First-principles data

Fe5Co6Si (Immm) / r2SCAN / density 8.09 g cm⁻³ / E_compound − E_competing phases 13 meV/atom / crystal binding energy relative to isolated atoms 4.97 eV per atom / DOS at the Fermi level 0.29 per eV per atom
trigonal Na2 Sc1 Te4 Y1 (P-3m1) / r2SCAN+rVV10 / density 4.78 g cm⁻³ / crystal binding energy relative to isolated atoms 4.08 eV per atom
Ba4Hf3O9F2 (P4/nmm) / r2SCAN+rVV10 / density 7.77 g cm⁻³ / E_compound − E_competing phases 45 meV/atom / crystal binding energy relative to isolated atoms 6.90 eV per atom
cubic Cs2 Pb2 Se3 (P2₁3) / r2SCAN+rVV10 / density 5.97 g cm⁻³ / crystal binding energy relative to isolated atoms 3.28 eV per atom
tetragonal Au1 Cs1 Cu4 P2 Pd1 (P4/mmm) / r2SCAN / density 7.26 g cm⁻³ / crystal binding energy relative to isolated atoms 3.68 eV per atom / DOS at the Fermi level 0.27 per eV per atom
hexagonal Au3 Hf4 Na5 O12 (P-62m) / r2SCAN / density 8.25 g cm⁻³ / E_compound − E_competing phases 50 meV/atom / crystal binding energy relative to isolated atoms 5.61 eV per atom
hexagonal Sb1 Se6 Ta3 (P6₃22) / r2SCAN / density 8.22 g cm⁻³ / E_compound − E_competing phases 105 meV/atom / crystal binding energy relative to isolated atoms 4.90 eV per atom / DOS at the Fermi level 0.08 per eV per atom
trigonal Al2 Ge1 Si1 Te2 (P-3m1) / r2SCAN+D4 / density 4.08 g cm⁻³ / E_compound − E_competing phases 3 meV/atom
monoclinic Al1 Cu1 Ni5 Pt10 Zn3 (Pm) / r2SCAN / density 15.52 g cm⁻³ / E_compound − E_competing phases 17 meV/atom / crystal binding energy relative to isolated atoms 4.99 eV per atom / DOS at the Fermi level 0.54 per eV per atom
tetragonal Cu1 In1 Pt2 (P4/mmm) / HSE06 / density 15.26 g cm⁻³ / E_compound − E_competing phases 16 meV/atom
Ga2S3 (I4cm) / r2SCAN / density 3.21 g cm⁻³ / E_compound − E_competing phases 53 meV/atom / crystal binding energy relative to isolated atoms 3.67 eV per atom; vs observed: Ga2S3 (Cc): cohesive energy = 3.92 eV per atom (heats of formation); Ga2S3 (α, monoclinic, Cc): density = 3.74 g/cm³
monoclinic Cs5 Nb12 O32 (C2/m) / r2SCAN / density 4.53 g cm⁻³ / E_compound − E_competing phases 40 meV/atom / crystal binding energy relative to isolated atoms 6.31 eV per atom / DOS at the Fermi level 0.10 per eV per atom
L21 Ni₂ZnGe / r2SCAN / density 8.99 g cm⁻³ / E_compound − E_competing phases 49 meV/atom / crystal binding energy relative to isolated atoms 3.86 eV per atom / DOS at the Fermi level 0.44 per eV per atom
Hf5N6 (P-3m1) / r2SCAN / density 12.39 g cm⁻³ / E_compound − E_competing phases 107 meV/atom / crystal binding energy relative to isolated atoms 7.29 eV per atom / DOS at the Fermi level 0.14 per eV per atom
trigonal C1 N1 Ta6 (P-31c) / r2SCAN / density 15.47 g cm⁻³ / E_compound − E_competing phases 108 meV/atom / crystal binding energy relative to isolated atoms 8.07 eV per atom / DOS at the Fermi level 0.79 per eV per atom
trigonal Co3 Ir1 Pt4 (P-3m1) / r2SCAN / density 17.25 g cm⁻³ / E_compound − E_competing phases 86 meV/atom / crystal binding energy relative to isolated atoms 5.55 eV per atom / DOS at the Fermi level 0.67 per eV per atom
monoclinic Al2 O13 V4 (C2/m) / r2SCAN / density 3.61 g cm⁻³ / E_compound − E_competing phases 20 meV/atom / crystal binding energy relative to isolated atoms 6.00 eV per atom
tetragonal Cu1 Ge1 Zr1 (I4/mmm) / PBEsol / density 7.89 g cm⁻³ / E_compound − E_competing phases -45 meV/atom / DOS at the Fermi level 0.28 per eV per atom
3C-SrIrO₃ / r2SCAN / density 8.85 g cm⁻³ / E_compound − E_competing phases 51 meV/atom / crystal binding energy relative to isolated atoms 5.28 eV per atom / DOS at the Fermi level 0.40 per eV per atom
rhombohedral Al4 Mn1 Ni3 (R-3m) / r2SCAN / density 5.70 g cm⁻³ / E_compound − E_competing phases 52 meV/atom / crystal binding energy relative to isolated atoms 4.48 eV per atom / DOS at the Fermi level 0.46 per eV per atom
monoclinic N16 Si11 Ti1 (Pm) / HSE06 / density 3.24 g cm⁻³ / E_compound − E_competing phases 41 meV/atom
triclinic potassium fluorotrioxochromate(VI) (KCrO₃F) (P1) / r2SCAN / density 2.73 g cm⁻³ / E_compound − E_competing phases -2 meV/atom / crystal binding energy relative to isolated atoms 4.48 eV per atom; vs observed: KCrO3F (tetragonal, I41/a): density = 2.66 g/cm³ (single crystal)
K2CuVS4 (Fddd) / r2SCAN / density 2.67 g cm⁻³ / E_compound − E_competing phases 17 meV/atom / crystal binding energy relative to isolated atoms 3.94 eV per atom
tetragonal Ge1 Te1 Zr1 (P4/nmm), no spin / r2SCAN+rVV10 / density 7.03 g cm⁻³ / crystal binding energy relative to isolated atoms 5.08 eV per atom / DOS at the Fermi level 0.183 per eV per atom; vs observed: Ge1 Te1 Zr1 (tetragonal, P4/nmm): density = 7.51 g/cm³ (directly measured, not X-ray)